Calculated properties

With GGA-PBEsol, we obtain for ordered AgIn0.5Al0.5SSe [#1] a cell volume per atom of 23.8 Å^3/atom.